First-principles data

GaEt3 adsorbed on bare Ti(0001), coverage 0.84 per nm², intact by r2SCAN+rVV10 (remark: the slab's magnetism is unchecked; the slab's magnetism is probably much exaggerated; at best metastable, as a reacted form is lower in r2SCAN+rVV10) -> surface preparation energy (distortion to the adsorption geometry) 0.74 eV, molecular deformation energy on adsorption 1.99 eV, adsorbate-surface interaction energy relative to the deformed fragments -5.08 eV, E_c^nl contribution to E_ads -0.61 eV
reaction TiBr4* + SiCl3* → TiBr3* + SiBrCl3* on Si/Ti-terminated C54-TiSi2(131) (axes a < b < c) by RPBE//rev-vdW-DF2 (remark: close to its periodic image, so may depend on the cell's size; further bonds break past the saddle) -> E_TS − E_IS, with the reactants adsorbed separately as the initial state 1.36 eV
bare RuAl(110), surface Ru atom (bonded to 6 Al and 4 Ru, and to Br of the adsorbate; 0.1 Å above the adsorbate-free surface's top heavy atom) beside intact adsorbed HBr, coverage 1.00 per nm² by PBEsol ΔSCF on r2SCAN+rVV10 geometries (remark: its lab check passed, but had no case like this; its calibration, in a metal, may not carry over; at best metastable, as a reacted form is lower) -> Ru 3d5/2 core-electron binding energy (CEBE) from E_F on a scale anchored to one measured line 278.76 eV
NbN (space group P-6m2), aluminum diffusion by exchange with a vacancy, on Nb's site, paired with a vacancy of Nb, rich limits set by the pure elements or spontaneous vacancies, ignoring other compounds by RPBE on r2SCAN geometries (remark: the same calculation in r2SCAN missed its lab check; diffusion in real samples may be far faster) -> Q with thermal equilibrium vacancies (Nb-rich limit) 5.13 eV, Q with thermal equilibrium vacancies (N-rich limit) 3.22 eV
SiCl4 on fluorinated β-Ga2O3(010) (2.9 terminal F and 8.7 bridging F per nm²), coverage 0.73 per nm², intact by rev-vdW-DF2//r2SCAN+rVV10 (remark: not checked against measurements; the surface is metastable, as it has a lower form; at best metastable, as a reacted form is lower in r2SCAN+rVV10) -> adsorption energy (negative if bound) -0.53 eV
α-quartz SiO2 (space group P3221), Cd_Si, net spin 1 μB at charge +1 and 0 μB at charge 0 by r2SCAN (remark: it has rearranged away from the named sites; the same atoms are lower as another defect; such energies were too low in their lab check) -> vertical emission energy for radiative capture of an electron by the defect in charge state +1 4.98 eV, vertical photoionization energy for hole emission from charge state +1 1.62 eV
RuSi (space group Pm-3m), interstitial Ru by PBEsol (remark: not checked against measurements) -> effective energy of formation of the defect at 300 °C, stoichiometric crystal 8.11 eV
antipolar orthorhombic (Pbca) Hf0.5Zr0.5O2 with Ge on 6.25% of the cation sites, clamped to the polar phase's (111) plane at +3% biaxial strain, in its own lowest orientation, one quasi-random Hf15Zr15Ge2O64 cell by LDA (remark: not checked against measurements) -> energy relative to the monoclinic film 67.5 meV per formula unit
wurtzite AlN doped with 16.7% Y on the cation sites, stress-free, one quasi-random Al40Y8N48 cell, uniform polarization reversal through the layered hexagonal structure by PBEsol (remark: not checked against measurements) -> ferroelectric switching energy barrier 191.1 meV per formula unit, energy difference between the reversed and initial states at fixed dopant positions 4.4 meV per formula unit
gas-phase reaction [GaMe2(OAc)]2 → 2 GaMe2(OAc) by ωB97M-V//PBE0-D3(BJ) (remark: not checked against measurements) -> dissociation enthalpy ΔH at 298 K 80.9 kJ/mol, Gibbs free energy change of the reaction at 298 K and 1 bar 23 kJ/mol, Gibbs free energy change of the reaction at 500 K and 1 bar -18 kJ/mol, Gibbs free energy change of the reaction at 700 K and 1 bar -58 kJ/mol
a single Ru adatom at an A step (with a square microfacet), with Cu in every third site of its edge, of Ru(0001) by transition-state theory on r2SCAN+rVV10 with PBEsol's prefactor (remark: this method missed its lab check on barriers; the slab's magnetism may be an artefact; the added element's arrangement is assumed) -> hop-over (roll-over) step-descent rate per path at 25 °C 0.0058 s⁻¹, hop-over (roll-over) step-descent rate per path at 100 °C 5.1 s⁻¹, hop-over (roll-over) step-descent rate per path at 250 °C 12000 s⁻¹, hop-over (roll-over) step-descent rate per path at 400 °C 840000 s⁻¹
bare (110) face of tungsten, reaction MoCl5 → MoCl4* + Cl* at a full inhibitor layer of (dimethylamino)dimethyl(octyl)silane (bound by SiMe2(nOct)(NMe2) → SiC11H26N* + CH3*; 1.3 per nm²), less one molecule per cell,, 1.48 nm² cell, gas at 10 Pa by transition-state theory on rev-vdW-DF2//r2SCAN+rVV10 (remark: not checked against measurements; from a constrained structure, not a true saddle; other bonds change too; the inhibitors move aside, over an unknown barrier; with estimated vibrations) -> E_a(from adsorbed state, 400 °C) in the Arrhenius rate law 0.55 eV, log k (base 10, k in s⁻¹) for the surface reaction from the adsorbed state at 400 °C 9.1, decadic logarithm of the reverse reaction rate constant, k in s⁻¹, at 400 °C 7.1, log10 of the forward rate per site in s⁻¹ at 400 °C, ignoring the reverse reaction 4.1
PtSi (space group Pnma), Al_Si by r2SCAN (remark: not checked against measurements; the crystal distorts easily, so it may depend on the cell) -> formation energy above that of the most favorable Al site, at the Pt-rich extreme where the formation energy of a native defect falls to zero 0.00 eV, formation energy above that of the most favorable Al site, at the Si-rich extreme where the formation energy of a native defect falls to zero 0.00 eV, ΔE_f relative to the most stable Al site (midpoint chemical potentials) 0.00 eV
Cu (space group Fm-3m), bound vacancy–carbon pair by RPBE on rescaled r2SCAN geometries (remark: not checked against measurements) -> log₁₀(N_vac/N_host) for a trapped C fraction of 0.5 at T = 100 °C -1.6, log₁₀(N_vac/N_host) for a trapped C fraction of 0.5 at T = 400 °C -1.4, log₁₀(N_vac/N_host) for a trapped C fraction of 0.5 at T = 800 °C -1.3
gas-phase dissociation ZnEt2(PMe3) → ZnEt(PMe3) + C2H5 by ωB97M-V//ωB97X-D3(BJ) (remark: not checked against measurements) -> dissociation energy at 0 K 2.87 eV
clean GaAs(001)-c(4×4)α surface, neutral Si atom on Ga's site, 1.28 nm² cell by r2SCAN+rVV10 (remark: this method missed its lab check; the reference has a trapped carrier, so it depends on that one's depth) -> segregation energy from the ninth to the top atomic layer, negative if favourable -0.42 eV, segregation energy from the ninth atomic layer to the third atomic layer (negative if favourable) -0.73 eV, segregation energy from the ninth atomic layer to the fifth atomic layer (negative if favourable) -0.33 eV, segregation energy from the ninth atomic layer to the seventh atomic layer (negative if favourable) -0.18 eV